La7LuCu16O32 in C2, element: Lu
functional: harmonic phonons (r2SCAN, with PBEsol+U's Born charges)
r2SCAN frequency of the lowest optical mode at Γ (negative values denote imaginary frequencies): 70 1/cm
frequency of the top phonon branch at Γ at the r2SCAN level, ignoring LO-TO splitting: 626 1/cm
lowest cell-doubling phonon frequency (r2SCAN, negative if imaginary): 40 1/cm
r2SCAN most negative phonon frequency (0 if no imaginary modes): 0 1/cm
ω_max (r2SCAN): 629 1/cm
average phonon frequency ⟨ω⟩ calculated with r2SCAN: 328 1/cm

Ba4Nb2O9 in P321, #150
functional: r2SCAN, harmonic
r2SCAN frequency of the lowest optical mode at Γ (negative values denote imaginary frequencies): 53 1/cm
frequency of the top phonon branch at Γ at the r2SCAN level, ignoring LO-TO splitting: 788 1/cm
lowest cell-doubling phonon frequency (r2SCAN, negative if imaginary): 37 1/cm
r2SCAN most negative phonon frequency (0 if no imaginary modes): 0 1/cm
ω_max (r2SCAN): 794 1/cm
average phonon frequency ⟨ω⟩ calculated with r2SCAN: 286 1/cm

YHf2N3 in P-3m1, #164
functional: r2SCAN, harmonic
r2SCAN frequency of the lowest optical mode at Γ (negative values denote imaginary frequencies): 101 1/cm
frequency of the top phonon branch at Γ at the r2SCAN level, ignoring LO-TO splitting: 524 1/cm
lowest cell-doubling phonon frequency (r2SCAN, negative if imaginary): 69 1/cm
r2SCAN most negative phonon frequency (0 if no imaginary modes): 0 1/cm
ω_max (r2SCAN): 534 1/cm
average phonon frequency ⟨ω⟩ calculated with r2SCAN: 322 1/cm

Ag2HgGeTeSe3 in Cm, #8
functional: r2SCAN+rVV10, harmonic
r2SCAN frequency of the lowest optical mode at Γ (negative values denote imaginary frequencies): 2 1/cm
frequency of the top phonon branch at Γ at the r2SCAN level, ignoring LO-TO splitting: 271 1/cm
lowest cell-doubling phonon frequency (r2SCAN, negative if imaginary): 2 1/cm
r2SCAN most negative phonon frequency (0 if no imaginary modes): 0 1/cm
ω_max (r2SCAN): 276 1/cm
average phonon frequency ⟨ω⟩ calculated with r2SCAN: 117 1/cm

ScB3O6 in C2, #5
functional: r2SCAN, harmonic
r2SCAN frequency of the lowest optical mode at Γ (negative values denote imaginary frequencies): 154 1/cm
frequency of the top phonon branch at Γ at the r2SCAN level, ignoring LO-TO splitting: 1525 1/cm
lowest cell-doubling phonon frequency (r2SCAN, negative if imaginary): -32 1/cm
r2SCAN most negative phonon frequency (0 if no imaginary modes): -32 1/cm
ω_max (r2SCAN): 1580 1/cm

Ti2SiC MAX phase
functional: r2SCAN, harmonic
r2SCAN frequency of the lowest optical mode at Γ (negative values denote imaginary frequencies): 121 1/cm
frequency of the top phonon branch at Γ at the r2SCAN level, ignoring LO-TO splitting: 632 1/cm
lowest cell-doubling phonon frequency (r2SCAN, negative if imaginary): 74 1/cm
r2SCAN most negative phonon frequency (0 if no imaginary modes): 0 1/cm
ω_max (r2SCAN): 684 1/cm
average phonon frequency ⟨ω⟩ calculated with r2SCAN: 356 1/cm

ScNbN2 in P63/mmc, #194
functional: r2SCAN, harmonic
r2SCAN frequency of the lowest optical mode at Γ (negative values denote imaginary frequencies): 140 1/cm
frequency of the top phonon branch at Γ at the r2SCAN level, ignoring LO-TO splitting: 704 1/cm
lowest cell-doubling phonon frequency (r2SCAN, negative if imaginary): 84 1/cm
r2SCAN most negative phonon frequency (0 if no imaginary modes): 0 1/cm
ω_max (r2SCAN): 707 1/cm
average phonon frequency ⟨ω⟩ calculated with r2SCAN: 414 1/cm

Sc3ZnO in Pm-3m, #221
functional: r2SCAN, harmonic
r2SCAN frequency of the lowest optical mode at Γ (negative values denote imaginary frequencies): 144 1/cm
frequency of the top phonon branch at Γ at the r2SCAN level, ignoring LO-TO splitting: 506 1/cm
lowest cell-doubling phonon frequency (r2SCAN, negative if imaginary): 32 1/cm
r2SCAN most negative phonon frequency (0 if no imaginary modes): 0 1/cm
ω_max (r2SCAN): 506 1/cm
average phonon frequency ⟨ω⟩ calculated with r2SCAN: 242 1/cm

Be32OSe31 in P-43m, #215, element: O
functional: r2SCAN, harmonic
r2SCAN frequency of the lowest optical mode at Γ (negative values denote imaginary frequencies): 103 1/cm
frequency of the top phonon branch at Γ at the r2SCAN level, ignoring LO-TO splitting: 621 1/cm
lowest cell-doubling phonon frequency (r2SCAN, negative if imaginary): 64 1/cm
r2SCAN most negative phonon frequency (0 if no imaginary modes): 0 1/cm
ω_max (r2SCAN): 621 1/cm
average phonon frequency ⟨ω⟩ calculated with r2SCAN: 329 1/cm

MgBeSn2P4 in I-4, #82
functional: r2SCAN, harmonic
r2SCAN frequency of the lowest optical mode at Γ (negative values denote imaginary frequencies): 96 1/cm
frequency of the top phonon branch at Γ at the r2SCAN level, ignoring LO-TO splitting: 521 1/cm
lowest cell-doubling phonon frequency (r2SCAN, negative if imaginary): 66 1/cm
r2SCAN most negative phonon frequency (0 if no imaginary modes): 0 1/cm
ω_max (r2SCAN): 533 1/cm
average phonon frequency ⟨ω⟩ calculated with r2SCAN: 265 1/cm

Pd2Te in Pnma, #62
functional: r2SCAN+rVV10, harmonic
r2SCAN frequency of the lowest optical mode at Γ (negative values denote imaginary frequencies): 4 1/cm
frequency of the top phonon branch at Γ at the r2SCAN level, ignoring LO-TO splitting: 211 1/cm
lowest cell-doubling phonon frequency (r2SCAN, negative if imaginary): 4 1/cm
r2SCAN most negative phonon frequency (0 if no imaginary modes): 0 1/cm
ω_max (r2SCAN): 211 1/cm
average phonon frequency ⟨ω⟩ calculated with r2SCAN: 117 1/cm

Bi5Ir2O12 in C2/m
functional: r2SCAN, harmonic
r2SCAN frequency of the lowest optical mode at Γ (negative values denote imaginary frequencies): -56 1/cm
frequency of the top phonon branch at Γ at the r2SCAN level, ignoring LO-TO splitting: 623 1/cm
lowest cell-doubling phonon frequency (r2SCAN, negative if imaginary): -73 1/cm
r2SCAN most negative phonon frequency (0 if no imaginary modes): -73 1/cm
ω_max (r2SCAN): 623 1/cm

Sc2Ge2O7 in Fd-3m
functional: r2SCAN, harmonic
r2SCAN frequency of the lowest optical mode at Γ (negative values denote imaginary frequencies): -23 1/cm
frequency of the top phonon branch at Γ at the r2SCAN level, ignoring LO-TO splitting: 841 1/cm
lowest cell-doubling phonon frequency (r2SCAN, negative if imaginary): -22 1/cm
r2SCAN most negative phonon frequency (0 if no imaginary modes): -23 1/cm
ω_max (r2SCAN): 871 1/cm

Te2SeO7 in Pmn21, #31
functional: r2SCAN+rVV10, harmonic
r2SCAN frequency of the lowest optical mode at Γ (negative values denote imaginary frequencies): 50 1/cm
frequency of the top phonon branch at Γ at the r2SCAN level, ignoring LO-TO splitting: 906 1/cm
lowest cell-doubling phonon frequency (r2SCAN, negative if imaginary): 28 1/cm
r2SCAN most negative phonon frequency (0 if no imaginary modes): 0 1/cm
ω_max (r2SCAN): 933 1/cm
average phonon frequency ⟨ω⟩ calculated with r2SCAN: 369 1/cm

HfTaV4 in F-43m, #216
functional: r2SCAN, harmonic
r2SCAN frequency of the lowest optical mode at Γ (negative values denote imaginary frequencies): 105 1/cm
frequency of the top phonon branch at Γ at the r2SCAN level, ignoring LO-TO splitting: 311 1/cm
lowest cell-doubling phonon frequency (r2SCAN, negative if imaginary): 21 1/cm
ω_max (r2SCAN): 311 1/cm

LiRh31 in Pm-3m, element: Li
functional: r2SCAN, harmonic
r2SCAN frequency of the lowest optical mode at Γ (negative values denote imaginary frequencies): 124 1/cm
frequency of the top phonon branch at Γ at the r2SCAN level, ignoring LO-TO splitting: 407 1/cm
lowest cell-doubling phonon frequency (r2SCAN, negative if imaginary): 77 1/cm
r2SCAN most negative phonon frequency (0 if no imaginary modes): 0 1/cm
ω_max (r2SCAN): 408 1/cm
average phonon frequency ⟨ω⟩ calculated with r2SCAN: 180 1/cm

Ge7RuF32 in I-43m, #217
functional: r2SCAN+rVV10, harmonic
remark: relaxed again to a volume 8% smaller than its try's
r2SCAN frequency of the lowest optical mode at Γ (negative values denote imaginary frequencies): -14 1/cm
frequency of the top phonon branch at Γ at the r2SCAN level, ignoring LO-TO splitting: 789 1/cm
lowest cell-doubling phonon frequency (r2SCAN, negative if imaginary): -63 1/cm
r2SCAN most negative phonon frequency (0 if no imaginary modes): -63 1/cm
ω_max (r2SCAN): 798 1/cm

CaV3O8 in C2/m, #12
functional: harmonic phonons (r2SCAN, with PBEsol+U's Born charges)
r2SCAN frequency of the lowest optical mode at Γ (negative values denote imaginary frequencies): 86 1/cm
frequency of the top phonon branch at Γ at the r2SCAN level, ignoring LO-TO splitting: 975 1/cm
lowest cell-doubling phonon frequency (r2SCAN, negative if imaginary): -35 1/cm
r2SCAN most negative phonon frequency (0 if no imaginary modes): -35 1/cm
ω_max (r2SCAN): 1007 1/cm

antipolar orthorhombic hafnium dioxide
functional: r2SCAN, harmonic
r2SCAN frequency of the lowest optical mode at Γ (negative values denote imaginary frequencies): 83 1/cm
frequency of the top phonon branch at Γ at the r2SCAN level, ignoring LO-TO splitting: 784 1/cm
lowest cell-doubling phonon frequency (r2SCAN, negative if imaginary): 51 1/cm
r2SCAN most negative phonon frequency (0 if no imaginary modes): 0 1/cm
ω_max (r2SCAN): 784 1/cm
average phonon frequency ⟨ω⟩ calculated with r2SCAN: 369 1/cm
expt.: HfO2 (monoclinic, P21/c): highest zone-centre phonon 774 cm⁻¹ (highest Raman-active mode, Raman spectroscopy)

anti-ThCr2Si2-type Gd2BiO2
functional: r2SCAN, harmonic
r2SCAN frequency of the lowest optical mode at Γ (negative values denote imaginary frequencies): 55 1/cm
frequency of the top phonon branch at Γ at the r2SCAN level, ignoring LO-TO splitting: 510 1/cm
lowest cell-doubling phonon frequency (r2SCAN, negative if imaginary): 32 1/cm
r2SCAN most negative phonon frequency (0 if no imaginary modes): 0 1/cm
ω_max (r2SCAN): 583 1/cm
average phonon frequency ⟨ω⟩ calculated with r2SCAN: 232 1/cm

BaMg11Al in C2/m, #12
functional: r2SCAN, harmonic
r2SCAN frequency of the lowest optical mode at Γ (negative values denote imaginary frequencies): 91 1/cm
frequency of the top phonon branch at Γ at the r2SCAN level, ignoring LO-TO splitting: 326 1/cm
lowest cell-doubling phonon frequency (r2SCAN, negative if imaginary): 52 1/cm
r2SCAN most negative phonon frequency (0 if no imaginary modes): 0 1/cm
ω_max (r2SCAN): 332 1/cm
average phonon frequency ⟨ω⟩ calculated with r2SCAN: 171 1/cm

trigonal Bi2Ge2Te5
functional: r2SCAN+D4, harmonic
r2SCAN frequency of the lowest optical mode at Γ (negative values denote imaginary frequencies): -59 1/cm
frequency of the top phonon branch at Γ at the r2SCAN level, ignoring LO-TO splitting: 158 1/cm
lowest cell-doubling phonon frequency (r2SCAN, negative if imaginary): -51 1/cm
r2SCAN most negative phonon frequency (0 if no imaginary modes): -59 1/cm
ω_max (r2SCAN): 158 1/cm

NiAs-type titanium monoantimonide
functional: r2SCAN, harmonic
r2SCAN frequency of the lowest optical mode at Γ (negative values denote imaginary frequencies): 140 1/cm
frequency of the top phonon branch at Γ at the r2SCAN level, ignoring LO-TO splitting: 243 1/cm
lowest cell-doubling phonon frequency (r2SCAN, negative if imaginary): 50 1/cm
r2SCAN most negative phonon frequency (0 if no imaginary modes): 0 1/cm
ω_max (r2SCAN): 248 1/cm
average phonon frequency ⟨ω⟩ calculated with r2SCAN: 165 1/cm

zinc carbodiimide in I-42d, #122
functional: r2SCAN, harmonic
r2SCAN frequency of the lowest optical mode at Γ (negative values denote imaginary frequencies): 57 1/cm
frequency of the top phonon branch at Γ at the r2SCAN level, ignoring LO-TO splitting: 2107 1/cm
lowest cell-doubling phonon frequency (r2SCAN, negative if imaginary): 50 1/cm
r2SCAN most negative phonon frequency (0 if no imaginary modes): 0 1/cm
ω_max (r2SCAN): 2233 1/cm
average phonon frequency ⟨ω⟩ calculated with r2SCAN: 566 1/cm

Hf5Al3N in P63/mcm, #193
functional: r2SCAN, harmonic
r2SCAN frequency of the lowest optical mode at Γ (negative values denote imaginary frequencies): -26 1/cm
frequency of the top phonon branch at Γ at the r2SCAN level, ignoring LO-TO splitting: 579 1/cm
lowest cell-doubling phonon frequency (r2SCAN, negative if imaginary): 14 1/cm
r2SCAN most negative phonon frequency (0 if no imaginary modes): -26 1/cm
ω_max (r2SCAN): 579 1/cm

Y3Co2Si7 in Cmmm
functional: r2SCAN, harmonic
r2SCAN frequency of the lowest optical mode at Γ (negative values denote imaginary frequencies): -67 1/cm
frequency of the top phonon branch at Γ at the r2SCAN level, ignoring LO-TO splitting: 439 1/cm
lowest cell-doubling phonon frequency (r2SCAN, negative if imaginary): -244 1/cm
r2SCAN most negative phonon frequency (0 if no imaginary modes): -244 1/cm
ω_max (r2SCAN): 449 1/cm

Ca4Al6O12Te in I-43m, #217
functional: r2SCAN, harmonic
r2SCAN frequency of the lowest optical mode at Γ (negative values denote imaginary frequencies): 48 1/cm
frequency of the top phonon branch at Γ at the r2SCAN level, ignoring LO-TO splitting: 914 1/cm
lowest cell-doubling phonon frequency (r2SCAN, negative if imaginary): 23 1/cm
r2SCAN most negative phonon frequency (0 if no imaginary modes): 0 1/cm
ω_max (r2SCAN): 929 1/cm
average phonon frequency ⟨ω⟩ calculated with r2SCAN: 414 1/cm

LaTaN3 in P21/c
functional: r2SCAN, harmonic
r2SCAN frequency of the lowest optical mode at Γ (negative values denote imaginary frequencies): 50 1/cm
frequency of the top phonon branch at Γ at the r2SCAN level, ignoring LO-TO splitting: 898 1/cm
lowest cell-doubling phonon frequency (r2SCAN, negative if imaginary): 57 1/cm
r2SCAN most negative phonon frequency (0 if no imaginary modes): 0 1/cm
ω_max (r2SCAN): 898 1/cm
average phonon frequency ⟨ω⟩ calculated with r2SCAN: 349 1/cm

Ca2Pt4AlSi3 in P-4m2, #115
functional: r2SCAN, harmonic
r2SCAN frequency of the lowest optical mode at Γ (negative values denote imaginary frequencies): 60 1/cm
frequency of the top phonon branch at Γ at the r2SCAN level, ignoring LO-TO splitting: 365 1/cm
lowest cell-doubling phonon frequency (r2SCAN, negative if imaginary): 37 1/cm
r2SCAN most negative phonon frequency (0 if no imaginary modes): -27 1/cm
ω_max (r2SCAN): 365 1/cm

Pt8Ag in P-31m, #162
functional: r2SCAN, harmonic
r2SCAN frequency of the lowest optical mode at Γ (negative values denote imaginary frequencies): 66 1/cm
frequency of the top phonon branch at Γ at the r2SCAN level, ignoring LO-TO splitting: 186 1/cm
lowest cell-doubling phonon frequency (r2SCAN, negative if imaginary): 32 1/cm
r2SCAN most negative phonon frequency (0 if no imaginary modes): 0 1/cm
ω_max (r2SCAN): 203 1/cm
average phonon frequency ⟨ω⟩ calculated with r2SCAN: 118 1/cm

Li2GeN2 in P21/c, #14
functional: r2SCAN, harmonic
r2SCAN frequency of the lowest optical mode at Γ (negative values denote imaginary frequencies): 84 1/cm
frequency of the top phonon branch at Γ at the r2SCAN level, ignoring LO-TO splitting: 779 1/cm
lowest cell-doubling phonon frequency (r2SCAN, negative if imaginary): -84 1/cm
r2SCAN most negative phonon frequency (0 if no imaginary modes): -84 1/cm
ω_max (r2SCAN): 835 1/cm

Ru2VSi in Fm-3m
functional: r2SCAN, harmonic
r2SCAN frequency of the lowest optical mode at Γ (negative values denote imaginary frequencies): 256 1/cm
frequency of the top phonon branch at Γ at the r2SCAN level, ignoring LO-TO splitting: 310 1/cm
lowest cell-doubling phonon frequency (r2SCAN, negative if imaginary): 147 1/cm
r2SCAN most negative phonon frequency (0 if no imaginary modes): 0 1/cm
ω_max (r2SCAN): 405 1/cm
average phonon frequency ⟨ω⟩ calculated with r2SCAN: 232 1/cm